* amorphous indium gallium zinc oxide with an atomic ratio of In:Ga:Zn = 2:3:1, In atom (bonded to 4 O; to 5 O without the defect; 3.90 Å from the defect) at an O vacancy (charge 0; the missing O was bonded to 1 In, 1 Ga and 2 Zn; nearest metals Ga at 1.3 Å, Zn at 1.8 Å, Zn at 1.9 Å, In at 2.4 Å and In at 3.3 Å): LAK on r2SCAN geometries (remark: such values missed their lab check, which had only other elements; a learned potential made the glass) ¹¹⁵In quadrupolar coupling constant C_Q 651 MHz
* interstitial indium near the interface between amorphous SiO₂ and amorphous InGaZnO₄ in model 2, 0.6 Å from interface 1 in a-SiO₂, bonded to 6 O for q = +3 and to 6 O for q = +1: TASK (remark: one site in one model; a metastable level in HSE06; the same calculation in HSE06 missed its lab check) (+2/+1) charge transition level above the VBM of amorphous InGaZnO₄ 1.15 eV
* free-standing 1H-WSe₂ monolayer with one top-face Se monovacancy and a single Ar atom on the sheet: HSE06-D3(BJ) on r2SCAN+rVV10 geometries (remark: r2SCAN+rVV10 missed its lab check on the few such cases measured; bonds of the sheet break open; new bonds form within the sheet; partly strain, at r2SCAN+rVV10's lattice constant) ΔE (free gas → permeation TS) 8.78 eV, diffusion barrier through the layer from the upper-side physisorption well 8.90 eV
* ordered Hf₀.₅Zr₀.₅O₂ in Pc, vacancy–H defect pair (V_{O}–Hᵢ), at an O site coordinated by 1 Hf and 2 Zr (mean distance 2.11 Å), magnetic moment 0 μB in charge state -1 and 1 μB in charge state -2, metastable configuration in charge state -1: DFT-r2SCAN (remark: from an extrapolated curve; such values missed their lab check) ΔE_rel at q = -2, initial geometry q = -1 0.76 eV, Huang–Rhys S of the final charge state -2 after a vertical transition at the geometry of charge state -1 23